DFT results

With DFT (r2SCAN), we obtain for Ir3CoLa2Si4 in P-4m2 an absolute value of the spin moment μ_S at the Co site (SOC included) of 1.02 μ_B. Calculations on Cu5PtPd6 in Cmmm with DFT (r2SCAN) yield a D(E_F) with spin-orbit interaction of 0.73 per eV per atom. With hybrid DFT (HSE06), we obtain for Ag2AsCl5 in P1 a calculated E_g (direct) of 3.08 eV and a calculated electronic band gap E_g with SOC included of 2.96 eV. Calculations on Co3La4O9 in Pnma with r2SCAN+U yield a calculated E_g (direct) of 2.45 eV. Calculations on Sr3SF3 in R-3 with DFT (r2SCAN) yield an electron effective mass for density of states calculations of 1.6 m_0, a conduction-band effective DOS at 300 K of 4.9e+19 cm^-3, an energy separation to the next conduction band of 0.39 eV, an effective hole mass of 4.2 m_0, a hole DOS mass m_dh of 12 m_0 and a hole effective density of states (Nv) at 300 K of 1e+21 cm^-3. With r2SCAN+rVV10, we obtain for Na2AgCaBr5 in Cmc21 a minimum Ag–Br interatomic distance of 2.64 angstrom, a minimum Ca–Br interatomic distance of 2.85 angstrom and a minimum Na–Br interatomic distance of 2.96 angstrom. With DFT (r2SCAN), we obtain for GaCo2Gd6 in Immm (remark: metallic, and in good metals electrons carry most of the heat) a Pugh's ratio B/G of 2.05, a compressional wave velocity of 3.16 km/s, a transverse wave speed c_T of 1.72 km/s, an average sound velocity of 1.92 km/s, a T_Debye of 194 K and a minimum lattice thermal conductivity of 0.43 W/(m·K). Calculations on ThCuLiS3 in Cmcm with hybrid DFT (HSE06) yield a calculated VBM–CBM gap of 2.60 eV. With r2SCAN+U, we obtain for VFeSr2O6 in P4/mmm a highest spin moment in any atom-centred sphere of 3.80 μ_B. Calculations on RhGa in P213 with DFT (r2SCAN) yield an average Bader volume of Rh of 16.5 Å^3 and an average Bader volume of Ga of 11.6 Å^3. Calculations on C8H16CuN8Ni in P-1 with hybrid DFT (HSE06) yield a calculated VBM–CBM gap of 3.98 eV. Calculations on C14H20N4S in P21 with r2SCAN + spin-orbit coupling yield a spin splitting of the valence band of 14 meV and an energy separation of the spin-split conduction bands of 0.00 meV. With DFT (r2SCAN), we obtain for Al3RuSc10 in P63/mmc a ΔE_f of -0.35 eV atom⁻¹. Calculations on In4AuZr5 in P4/mmm with DFT (r2SCAN) yield a color coordinate L* of 74, a colour parameter a* of 1, a CIE b* of 2 and a chroma C* of 2. With r2SCAN+U, we obtain for FeMn7Ca5Sr3O24 in Cm a spontaneous magnetization of 0.19 T and a spin polarisation at the Fermi level of 92 %. With DFT (r2SCAN), we obtain for KPbC2O6 in C2/c an ε_2^inter(0.5 eV) of 0.00, an ε_2^inter(0.75 eV) of 0.00, an ε_2^inter(1 eV) of 1.6, an ε_2^inter(1.25 eV) of 4.1, an ε_2^inter(1.5 eV) of 0.75 and an ε_2^inter(2 eV) of 0.19. With DFT (r2SCAN), we obtain for InMgBa in C2/m a reflectivity for light of wavelength 450 nm of 55 %, a reflectivity for light of wavelength 550 nm of 54 %, a reflectivity for light of wavelength 633 nm of 54 % and a reflectivity for light of wavelength 650 nm of 54 %. Calculations on PtZrY in Pnma with DFT (r2SCAN) yield a minimum Zr–Pt interatomic distance of 2.67 angstrom and a minimum Y–Pt interatomic distance of 2.88 angstrom. Calculations on Sc3Ni8Ir in R3m with DFT (r2SCAN) yield a nearest-neighbour Ni–Ni distance of 2.36 angstrom, a minimum Sc–Ni interatomic distance of 2.68 angstrom and a minimum Ni–Ir interatomic distance of 2.70 angstrom. Calculations on Ag2AuZn in I4/mmm with DFT (r2SCAN) yield an ε_2^inter(3 eV) of 3.4 and an ε_2^inter(5 eV) of 3.7. Calculations on Ga3Ni5 in Pbam with DFT (r2SCAN) yield an average Bader volume of Ni of 11.5 Å^3 and an average Bader volume of Ga of 11.4 Å^3. With DFT (r2SCAN), we obtain for NiCo in Pmmn a ΔE_f of 0.01 eV atom⁻¹. Calculations on MgCoNiGa in F-43m with DFT (r2SCAN) yield a color coordinate L* of 79, a colour parameter a* of 3, a CIE b* of 10 and a chroma C* of 10. With DFT (r2SCAN), we obtain for RbSbTeO6 in P312 an electron occupation of the 5s subshell per tellurium atom of 0.7, a centroid of the occupied Te 5s PDOS (E_VBM = 0) of -9.05 eV, an electron occupation of the 5p subshell per tellurium atom of 1.3, a centroid of the occupied Te 5p PDOS (E_VBM = 0) of -4.58 eV, an electron occupation of the 2p subshell per oxygen atom of 5.0 and a centroid of the occupied O 2p PDOS (E_VBM = 0) of -1.73 eV.